Computed values

rhombohedral Ba3 O9 Y4 [No. 155] | r²SCAN+SOC | valence-band spin splitting Δ_v: 0.00 meV | conduction-band spin splitting Δ_c: 0.00 meV
hexagonal B1 Ca1 Pd3 Pt1 [No. 191] | r2SCAN | B NQCC (absolute value): 0.548 MHz | highest B NQR frequency: 0.274 MHz
monoclinic Mn3 O8 Tl2 [No. 12] | r²SCAN+U | mean atomic volume: 12.1 Å³ per atom
monoclinic As1 Ge2 Te3 Y6 [No. 12] | r²SCAN+rVV10 | average Bader volume of Y: 16.5 Å^3 | average Bader volume of Ge: 35.5 Å^3 | average Bader volume of As: 34.6 Å^3 | average Bader volume of Te: 40.5 Å^3
monoclinic K2CmF7 [No. 15] | r²SCAN shifted to the HSE06 gap | RI (long-wavelength limit): 2.43 | optical dielectric constant: 5.88 | index of refraction at 589 nm: 1.28 | long-wavelength birefringence: 0.200 | optical birefringence at 589 nm: 0.528 | E_onset (direct absorption, α = 1/μm): 1.01 eV
tetragonal Ag2 Cd2 Cl7 Rb1 [No. 139] | r²SCAN+rVV10 | density of states effective mass for electrons: 0.49 m_e | effective density of states for electrons at T = 300 K: 8.6e+18 per cm³ | energy separation to the next conduction band: 1.21 eV | hole effective mass m_h*: 0.75 m_e | density-of-states mass m_d* for holes: 2.4 m_e | N_V (300 K): 9.2e+19 per cm³
triclinic Al1 C1 Cl4 Cu1 O1 [No. 2] | r²SCAN+rVV10 | band gap pressure coefficient: -119 meV/GPa | calculated volume deformation potential of the band gap a_V: 1.35 eV | calculated a_V (lowest direct gap): 1.09 eV | K: 11.4 GPa
tetragonal arsenic pentafluoride (AsF5) [No. 87] | HSE06 | calculated E_gap: 6.72 eV